DFT results

Task: estimate the PET-OMat-S (machine-learned potential) result for Ta4TiC4 (I4/m, tetragonal).
Answer: VRH shear modulus G 146.9 GPa, E_Hill 368.2 GPa, stiffness matrix element C11 447.3 GPa, stiffness matrix element C12 146.6 GPa, stiffness matrix element C13 119.3 GPa and stiffness matrix element C33 582.7 GPa